Q: What does HISS give for a Si dangling bond with three N back-bonds where P replaces the Si, near the Si3N4/GaN interface on the polar faces (5.1 Å into amorphous Si3N4 from interface 2 (N face, (000-1), of GaN)) (remark: one site in one model; a metastable level in HSE06; the defect moves or rebonds away from this site; the same calculation in HSE06 missed its lab check)?
A: The E(+2/+1) − EV, with EV of GaN is 1.53 eV.

Task: estimate the HISS result for the H-decorated V_Ga near the Al2O3/GaN(0001) interface (at a depth of 3.4 Å in GaN, measured from interface 1 between its Ga face (0001) and Al2O3) (remark: one site in one model; a metastable level in HSE06; the defect moves or rebonds away from this site; includes a wider rearrangement of the stack; the same calculation in HSE06 missed its lab check).
Answer: E(+3/+2) − EV, with EV of GaN 2.07 eV and E(+2/+1) − EV, with EV of GaN 2.48 eV

Q: What does DFT-HSE06 give for O_i near the SiO2/GaN interface, both polar faces of GaN (0.2 Å into the GaN from interface 1, the Ga face, (0001), of GaN against SiO2, bonded to 2 Ga + 1 N at charge +2, bonded to 3 Ga at charge -2) (remark: one site in one model; a metastable level; this method missed its lab check)?
A: The E(0/-1) − EV, with EV of GaN is 2.41 eV, the (0/-1) charge transition level below the CBM of GaN is 0.80 eV, the 0/-1 CTL referenced to the VBM of amorphous SiO2 is 3.45 eV, the (0/-1) charge transition level below the CBM of amorphous SiO2 is 4.02 eV, the E(-1/-2) − EV, with EV of GaN is 2.09 eV and the (-1/-2) charge transition level below the CBM of GaN is 1.12 eV.

Q: What does TASK give for a Ga vacancy near the interface of pseudomorphic Al0.25Ga0.75N on GaN(0001) (1.0 Å into the GaN from interface 1, the Ga face, (0001), of GaN against Al0.25Ga0.75N, at a site bonded to 4 N) (remark: one site in one model; one charge is only metastable; the defect moves or rebonds away from this site; a broken-symmetry spin state; the same calculation in HSE06 missed its lab check)?
A: The E(+2/+1) − EV, with EV of GaN is -0.42 eV.